Calculations on an O atom (neighbours Zn at 1.85 Å (which has 3 O), Zn at 1.91 Å (4 O), In at 2.17 Å (5 O); 2.7 Å from the defect) with the most spin in its sphere at interstitial H (charge 0; as H on metal; nearest metals Zn at 1.7 Å, Ga at 2.0 Å, Zn at 3.3 Å, Zn at 3.7 Å and In at 3.7 Å) in InGaZnO₄ (amorphous, low density, 4.75 g/cm³) with HSE06 on r2SCAN geometries (remark: a learned potential made the glass; the structure isn't a minimum in HSE06; this form is never the stable one in HSE06) yield a Fermi contact coupling A_iso of ¹⁷O of -27.0 MHz, a ¹⁷O hyperfine principal value (smallest in magnitude) of 21.0 MHz, a principal ¹⁷O hyperfine coupling constant of intermediate magnitude of 22.0 MHz and a ¹⁷O hyperfine principal value (largest in magnitude) of -123 MHz.